{"compound": "SrCaPtAl", "space_group": "R3m", "system": "(11-20) surface, 10.8 Å film", "method": "DFT (PBEsol)", "γ_surf [J/m2]": 0.79}
{"compound": "monoclinic BiSn₃In", "space_group": "P2₁/m", "system": "(001) slab, 8.7 Å film", "method": "r2SCAN meta-GGA", "remark": "doubtful: it includes the strain energy of another functional's geometry", "γ_surf [J/m2]": 0.25}